Simulation summary

formula	symmetry	system	method	E_vac − E_VBM [eV]
(110) Cs₄CrTe₄ surface	I4̄2m	21.2 Å film	BEEF-vdW	3.7